Task: estimate the r2SCAN meta-GGA result for cubic TiPdPtIn (F-43m, #216).
Answer: avg. Bader vol. (Ti) 10.0 Å3, avg. Bader vol. (Pd) 18.4 Å3, avg. Bader vol. (Pt) 22.2 Å3 and avg. Bader vol. (In) 15.3 Å3

Task: estimate the r2SCAN+U result for monoclinic Fe2Al9Si4O24 (C2/m, #12).
Answer: second-order elastic constant C44 83.5 GPa, second-order elastic constant C55 164 GPa, second-order elastic constant C66 130 GPa, second-order elastic constant C15 -10.8 GPa, second-order elastic constant C25 2.5 GPa and second-order elastic constant C35 -11.1 GPa

Q: What does r2SCAN+rVV10 give for monoclinic C2H8AsNO6 (P21/c, #14)?
A: The hole eff. mass (b direction) is 10 mₑ, the m*_h (18° off [10−1]) is 21 mₑ and the m*_h (24° off [101]) is 25 mₑ.

Task: estimate the r2SCAN shifted to the HSE06 gap+SOC result for rhombohedral Ca2SI2 (R-3m, #166).
Answer: direct absorption onset at α = 1 μm⁻¹ 4.15 eV, calculated excess of the optical onset over the energy gap 0.76 eV, direct absorption onset at α = 10 μm⁻¹ 4.51 eV, direct contribution to the absorption coefficient at 589 nm 0.00 per μm and theoretical maximum power conversion efficiency of a 0.5 μm thick solar cell from direct absorption 0.0 %

Task: estimate the r2SCAN meta-GGA result for cubic TiRhPdIn (F-43m, #216) (remark: elastically unstable).
Answer: second-order elastic constant C11 170 GPa, second-order elastic constant C12 176 GPa and second-order elastic constant C44 53.8 GPa

Q: What does r2SCAN+rVV10 give for triclinic C7H7N5O3 (P-1, #2)?
A: The carbon 2p occupation number per atom is 2.2, the occupied C 2p band centre relative to the VBM is -6.49 eV, the hydrogen 1s occupation number per atom is 0.5, the occupied H 1s band centre relative to the VBM is -7.41 eV, the oxygen 2p occupation number per atom is 4.7 and the occupied O 2p band centre relative to the VBM is -4.21 eV.

Task: estimate the r2SCAN meta-GGA result for TiTa2NbB4 (Pmm2).
Answer: imaginary part of the interband dielectric function at 3 eV 14 and imaginary part of the interband dielectric function at 5 eV 12

Task: estimate the r2SCAN meta-GGA result for U3Ni4P4 (Immm).
Answer: DOS-weighted average of E − E_F over occupied P 3p states -4.60 eV

Task: estimate the r2SCAN meta-GGA result for monoclinic BaEu2Si3O10 (P21/m, #11).
Answer: m(Eu) 5.92 μ_B

Task: estimate the r2SCAN+rVV10 result for TlAg2GaSe4 (I-4).
Answer: formation energy per atom -0.4 eV atom⁻¹

Q: What does r2SCAN+U shifted to the HSE06 gap give for MnSb2O6Te (C2/c)?
A: The long-wavelength limit of the optical refractive index n_∞ is 2.18, the electronic contribution to the dielectric constant is 4.74, the refractive index at 589 nm is 2.25, the Δn(λ → ∞) is 0.082, the birefringence (λ = 589 nm) is 0.090 and the constringence is 21.

Task: estimate the r2SCAN+U result for triclinic Li3MnV(PO4)2F2 (P-1, #2).
Answer: V quadrupolar coupling magnitude 8.23 MHz, highest NQR transition frequency for V 1.57 MHz, EFG V_zz (P) -2.31 ×10²¹ V/m², η of the EFG at P 0.67, EFG V_zz (F) 5.99 ×10²¹ V/m² and η of the EFG at F 0.76